- a-InZnO (In:Zn = 1:5), Zn atom (bonded to 4 O; 2.55 Å from the defect) at interstitial H (charge +1; as a hydroxyl; nearest metals Zn at 2.5 Å, Zn at 2.5 Å, Zn at 2.5 Å, Zn at 2.6 Å and Zn at 2.7 Å): r²SCAN (remark: not checked against measurements; a learned potential made the glass; without the cell's charged background, about 0.2 eV higher per unit of positive charge; with the core hole its sign may differ) initial-state Zn 1s binding-energy shift (relative to its element's mean in the defect-free film) 0.30 eV, initial-state Zn 1s binding-energy shift (relative to the same atom without the defect) 0.42 eV
- amorphous In-Ga-Zn-O (In:Ga:Zn = 1:1:2), In atom (bonded to 6 O; 3.69 Å from the defect) at an O vacancy (charge 0; the missing O was bonded to 1 In, 1 Ga and 2 Zn; nearest metals In at 1.5 Å, Zn at 2.2 Å, Zn at 2.3 Å, Ga at 2.7 Å and Zn at 3.5 Å): r²SCAN (remark: not checked against measurements; a learned potential made the glass; with the core hole its sign may differ) initial-state In 1s binding-energy shift (relative to its element's mean in the defect-free film) -0.17 eV, initial-state In 1s binding-energy shift (relative to the same atom without the defect) 0.07 eV
- gaseous Rh(O2CH)2⁺, singlet, cation of: bis(formato)rhodium: ωB97M-V//ωB97X-D3(BJ) (remark: a ground state's spin is unsure) electronic energy of the triplet relative to the singlet 0.05 eV
- gaseous AuO, name: gold monoxide: binary-encounter-Bethe (BEB) theory on Hartree-Fock orbitals with an ωB97M-V threshold (remark: not checked against measurements; Hartree-Fock's electronic state may differ from DFT's) total electron-impact ionization cross section at 70 eV 7.03 Å², total electron-impact ionization cross section at 100 eV 7.08 Å², total electron-impact ionization cross section at 200 eV 6.02 Å², total electron-impact ionization cross section at 500 eV 3.76 Å², total electron-impact ionization cross section at 1000 eV 2.34 Å²
- bare Cu(111), inhibitor layer of benzaldehyde (bound by benzaldehyde → C7H5O* + ½ H2), 1.48 nm² cell, 0.7 molecules per nm²: r²SCAN+rVV10 (remark: this layer may not form) work function 4.47 eV
- reaction of SiH(OH)(CH3)(SiH3) with H2O2 in water to give Si(OH)2(CH3)(SiH3) and H2O, undissociated molecules at 1 mol/L in pure water, no explicit solvent: r²SCAN-D4/SMD//B3LYP-D4 (remark: checked against only a few measurements) Gibbs energy of reaction at 25 °C -438.2 kJ/mol
- InGaZnO4 quenched into the amorphous state at 270 K ps⁻¹, Ga atom (bonded to 4 O; 3.21 Å from the defect) at an O vacancy (charge 0; the missing O was bonded to 2 In and 1 Ga; nearest metals Ga at 1.7 Å, In at 2.0 Å, In at 2.5 Å, Zn at 2.9 Å and In at 3.0 Å): r²SCAN (remark: such values missed their lab check; a learned potential made the glass) quadrupole coupling C_Q of ⁷¹Ga 18.2 MHz, field-gradient asymmetry η 0.48
- gaseous Hf(vinyl)Cl3, name: trichloro(vinyl)hafnium: ωB97M-V//ωB97X-D3(BJ) Hf 5d share of the extra electron's orbital in the relaxed anion 63 %, Hf 6s share of the extra electron's orbital in the relaxed anion 14 %, Cl 3p share of the extra electron's orbital in the relaxed anion 7 %, C 2p share of the extra electron's orbital in the relaxed anion 7 %, share of the extra electron's orbital in the relaxed anion that lies outside the free atoms' occupied shells 9 %, root-mean-square radius of the extra electron's orbital in the relaxed anion 1.9 Å
- Ta(110) (clean surface), ordered monolayer of the phosphonic acid C12H27O3P (R-PO(OH)2 → RPO3* + H2, R = dodecyl), 3.72 molecules per nm², 2 per cell: r²SCAN+rVV10 on rev-vdW-DF2 geometries (remark: not checked against measurements) reaction energy per molecule (from the uncoated surface and the gas, negative if favourable) -5.33 eV, work function of the uncoated surface 5.01 eV
- the gas-phase ligand exchange AlF3 + AlI3 → AlF2I + AlFI2: ωB97X-D3(BJ) Al-I distance (new bond in the first product) 2.41 Å, Al-I Mayer bond order (new bond in the first product) 1.28, Hirshfeld charge on the Al in the first product 0.67 e, Al-F distance (new bond in the second product) 1.64 Å, Al-F Mayer bond order (new bond in the second product) 1.14, Hirshfeld charge on the Al in the second product 0.50 e
- gas-phase negative ion formation via e⁻ + ICN → CN + I⁻, parent molecule: cyanogen iodide: ωB97M-V//ωB97X-D3(BJ) (remark: not checked against measurements) thermochemical threshold energy at 0 K 0.55 eV
- monoclinic (P21/c) ZrO2 with In on 12.5% of the cation sites and compensating vacancies on 3.12% of the O sites, stress-free, one quasi-random Zr28In4O62 cell: r²SCAN+rVV10 (remark: not checked against measurements) Hill bulk modulus 194 GPa, Hill shear modulus 84 GPa
- reaction Rh(CH3C(O)CHC(CH2)O)(acac)2* → Rh(acac)2* + CH3C(O)CHC(CH2)O* on Rh(111) precovered with 15.9 Si per nm², 1.57 nm² cell, acac: acetylacetonate: harmonic transition-state theory on optB88-vdW//rev-vdW-DF2 (remark: the same calculation in rev-vdW-DF2 missed its lab check on clean surfaces' barriers; the saddle has no imaginary mode on a rigid slab; the saddle is mainly another motion than the bond's breaking) log10 of the forward rate constant in s⁻¹ (200 °C) 11.5, log10 of the forward rate constant in s⁻¹ (300 °C) 11.7, log10 of the forward rate constant in s⁻¹ (400 °C) 11.8, log10 of the backward rate constant in s⁻¹ (300 °C, per site at unit coverages) -4.3
- monoclinic HfO2 in #14, point defect V_O, charge 0, on the O site with 4 Hf at 2.14 to 2.25 Å, atom: Hf with 6 O at 2.04 to 2.23 Å, 2.1 Å from the defect: PBEsol ΔSCF on r²SCAN geometries (remark: such values missed their lab check, which had only other elements; the frozen core may make Hf's shifts 10 to 20% too large) core-level Hf 4f binding-energy shift (relative to the perfect crystal) -0.59 eV
- the reaction HCO* → CH* + O* on Mo(321): harmonic transition-state theory on r²SCAN+rVV10//rev-vdW-DF2 (remark: the same calculation in rev-vdW-DF2 missed its lab check on barriers) log10 of the forward rate constant in s⁻¹ (200 °C) 10.6, log10 of the forward rate constant in s⁻¹ (300 °C) 11.0, log10 of the forward rate constant in s⁻¹ (400 °C) 11.3, log10 of the backward rate constant in s⁻¹ (300 °C, per site at unit coverages) -4.5
- B at the Σ9 symmetric tilt boundary with GB plane (114) and tilt axis [1-10] in bcc W, most stable site, one solute atom per 0.85 nm²: r²SCAN shortest B-W distance from the solute 2.27 Å, Bader charge of the B solute -1.21 e, Voronoi volume of the B solute 11.0 Å³